Simulation summary

amorphous ternary oxide containing indium and zinc in a mole ratio of 1 to 3, O atom (neighbours Zn at 1.92 Å (which has 3 O), Zn at 1.99 Å (4 O), Zn at 2.02 Å (4 O), In at 2.20 Å (6 O); 2.75 Å from the defect) at an O vacancy (charge +1; the missing O was bonded to 1 In and 3 Zn; nearest metals Zn at 1.6 Å, In at 2.1 Å, Zn at 2.1 Å, Zn at 2.5 Å and Zn at 3.1 Å) / LAK on r2SCAN geometries (remark: a learned potential made the glass; it may ionize in a larger cell; this form is never the stable one in HSE06) / spin-up minus spin-down s-electron count in the atomic PAW sphere 0.004 electrons / p-orbital spin population in the atom's PAW sphere 0.041 electrons
silicon (Si), point defect Ir_Si, charge -1, atom: Si with 3 Si at 2.33 Å and 1 Ir at 2.34 Å, 2.3 Å from the defect / PBEsol ΔSCF on r2SCAN geometries (remark: such values missed their lab check; one k-point can split like atoms by about 0.3 eV; the frozen core may make Si's shifts 10 to 20% too large) / binding-energy shift of the Si 2p photoemission peak from its position in the defect-free material -0.93 eV
HZO (HfZrO4) in P21, #4, point defect Cu_i, an ordered alloy / r2SCAN with HSE06 band edges (remark: a lower state may be missing; the carriers may be the host's own; such peaks were too low in GaN) / photoluminescence peak energy for radiative recombination of a conduction-band electron with the defect in charge state +2 2.64 eV
amorphous InGaZnO4 generated with a cooling rate of 270 K/ps, Zn atom (bonded to 5 O; 3.94 Å from the defect) at an O vacancy holding two H (charge +2; as one H on metal and a hydroxyl; the missing O was bonded to 2 Ga and 1 Zn; nearest metals Ga at 1.8 Å, Zn at 1.9 Å, Ga at 2.4 Å, In at 2.8 Å and Zn at 3.6 Å) / DFT (r2SCAN) (remark: not checked against measurements; a learned potential made the glass; includes a lasting rearrangement of the glass; without the cell's charged background, about 0.2 eV higher per unit of positive charge; with the core hole its sign may differ) / initial-state zinc 1s core-electron binding energy minus its mean value in the film without defects -0.24 eV / initial-state chemical shift of the Zn 1s XPS binding energy from the same atom's defect-free value 0.07 eV